DFT results

| Crystal | Space group | System | Functional | Remark | Log10 of the permeability in atoms/(m s) (100 °C) | Log10 of the permeability in atoms/(m s) (400 °C) | Log10 of the permeability in atoms/(m s) (800 °C) |
|---|---|---|---|---|---|---|---|
| TiSi₂ (titanium disilicide) | Cmcm, #63 | Oᵢ diffusion, parallel to [001], where diffusion is fastest, H₂O and H₂ partial pressures of 1 bar each, dilute-solution approximation, ignoring compound formation | r2SCAN+rVV10 + harmonic transition-state theory on rescaled r2SCAN geometries and vibrations | not checked against measurements; reaching this path from the most stable site may cost more | -10.3 | 3.3 | 9.7 |
| Al₃Sc (scandium trialuminide) | Pm3̄m, #221 | Arᵢ diffusion, at rest Ar takes a site of Al and pushes that atom out, under 1 bar of Ar, as if the solution stayed dilute and no compound formed | RPBE + harmonic transition-state theory on rescaled r2SCAN geometries and vibrations | not checked against measurements; the small cell strains the interstitial, raising its energy | -115.2 | -56.8 | -29.7 |